Formula	Symmetry	Case	Functional	Remark	Result
Nb2WTaSi4P4	No. 107	-	PBEsol+DMFT	-	computed VBM–CBM gap 0.00 eV
ordered W0.5Mo0.5S1.5Se0.5	No. 12	atomically thin sheet, 1-layer slab	HSE06+D3(BJ)	doubtful	VBM depth below vacuum 5.85 eV
L21 AlFeCo2	-	point defect Ru_Co, Ru doping level: 12.5%	r2SCAN meta-GGA	-	density of states within about 0.4 eV of the Fermi energy 0.402 states/eV per atom; spin polarization near the Fermi level -5.30 %; total spin magnetic moment of the cell 19.26 μ_B; maximum site-projected spin moment 2.981 μ_B
Mo3VS4Te4	Imm2	neutral Te vacancy (next to 1 Mo and 2 V), 24-atom cell	r2SCAN+rVV10	-	density of states within about 0.4 eV of the Fermi energy 0.286 states/eV per atom; spin polarization near the Fermi level 8.72 %; total spin magnetic moment of the cell 1.771 μ_B; maximum site-projected spin moment 0.704 μ_B